Sc6SbAs3S2 in #2, N_i^0, 36 atoms/cell / DFT-HSE06 / electronic DOS in a window of about ±0.4 eV centered on the Fermi energy: 0.244 states/eV per atom
ScHfTi2Sb2 in #107, Mo_Ti, sublattice concentration 1/10 / DFT-r2SCAN / electronic DOS in a window of about ±0.4 eV centered on the Fermi energy: 0.722 states/eV per atom
TiMo2Si2C5 in R3m, W substituting for Ti, 1 in 4 / DFT-r2SCAN / electronic DOS in a window of about ±0.4 eV centered on the Fermi energy: 0.343 states/eV per atom
W2RuPt in #139 / r2SCAN+SOC / electronic DOS in a window of about ±0.4 eV centered on the Fermi energy: 0.464 states/eV per atom
LaRuCoB2 in #119, La_i^0, 25 atoms/cell / DFT-HSE06 / electronic DOS in a window of about ±0.4 eV centered on the Fermi energy: 0.299 states/eV per atom
Zr2TiSnTe8 in #10, As_Te (next to 1 Sn, 1 Ti and 1 Zr), sublattice concentration 1/16 / DFT (LDA) / electronic DOS in a window of about ±0.4 eV centered on the Fermi energy: 0.481 states/eV per atom
Nb5W3 in #123, V_W^0 (site 1 of 2), 32 atoms/cell / rMS-RPBEl / electronic DOS in a window of about ±0.4 eV centered on the Fermi energy: 0.894 states/eV per atom
MnFe14Zn in #65, V_Fe^0 (site 4 of 6), 32 atoms/cell / r2SCAN+rVV10 / electronic DOS in a window of about ±0.4 eV centered on the Fermi energy: 0.783 states/eV per atom / near-E_F spin polarization: -57.37 % / cell spin magnetic moment: 77.87 μB / maximum local spin moment: 3.176 μB
MgZr6Sn in #187 / DFT (LDA) / electronic DOS in a window of about ±0.4 eV centered on the Fermi energy: 0.954 states/eV per atom
CaZn in #63, C_i^0, 24 atoms/cell / DFT-r2SCAN / electronic DOS in a window of about ±0.4 eV centered on the Fermi energy: 0.645 states/eV per atom
iron disilicide in #123, Cu_Fe, sublattice concentration 1/8 / OFR2 / electronic DOS in a window of about ±0.4 eV centered on the Fermi energy: 0.330 states/eV per atom / near-E_F spin polarization: 38.75 % / cell spin magnetic moment: 2.28 μB / maximum local spin moment: 0.489 μB
In3BiTe4 in #59, Mg_In (site 2 of 2), sublattice concentration 1/12 / HISS / electronic DOS in a window of about ±0.4 eV centered on the Fermi energy: 0.354 states/eV per atom
RhPd2 in #139, Ir_Rh, sublattice concentration 1/9 / DFT-r2SCAN / electronic DOS in a window of about ±0.4 eV centered on the Fermi energy: 1.061 states/eV per atom / near-E_F spin polarization: -26.22 % / cell spin magnetic moment: 18.67 μB / maximum local spin moment: 1.289 μB
Sn3Si4C3 in #1 / DFT-PBEsol / electronic DOS in a window of about ±0.4 eV centered on the Fermi energy: 0.203 states/eV per atom
ordered Sn0.4Ge0.2Si0.4 in #2, Pb_Sn (next to 1 Ge, 2 Si and 1 Sn), sublattice concentration 1/12 / DFT-PBEsol / electronic DOS in a window of about ±0.4 eV centered on the Fermi energy: 0.109 states/eV per atom
NbWGeSi3 in #99 / AM05 / electronic DOS in a window of about ±0.4 eV centered on the Fermi energy: 0.256 states/eV per atom
HfCoAl2 in #123, Zr_Hf, sublattice concentration 1/8 / HSE12s / electronic DOS in a window of about ±0.4 eV centered on the Fermi energy: 0.348 states/eV per atom / maximum local spin moment: 1.892 μB
Co2In3 in P-3m1 / DFT-PBEsol / electronic DOS in a window of about ±0.4 eV centered on the Fermi energy: 1.004 states/eV per atom / maximum local spin moment: 0.350 μB
Pd2Al in #62 / DFT (LDA) / electronic DOS in a window of about ±0.4 eV centered on the Fermi energy: 0.356 states/eV per atom
InAuAs2 in #12, V_Au^0, 36 atoms/cell / DFT-r2SCAN / electronic DOS in a window of about ±0.4 eV centered on the Fermi energy: 0.260 states/eV per atom
Ca2CuO3 in Immm, P substituting for O (next to 2 Cu), 1 in 15 / HSE12s / electronic DOS in a window of about ±0.4 eV centered on the Fermi energy: 0.016 states/eV per atom
Hf5Si4 in P41212 / HSEsol / electronic DOS in a window of about ±0.4 eV centered on the Fermi energy: 0.397 states/eV per atom
Sc3Ru4Si in #123, V_Sc^0 (14-fold site), 32 atoms/cell / SOGGA / electronic DOS in a window of about ±0.4 eV centered on the Fermi energy: 0.873 states/eV per atom
ordered In0.75Ga0.25 in #221 / HISS / electronic DOS in a window of about ±0.4 eV centered on the Fermi energy: 0.379 states/eV per atom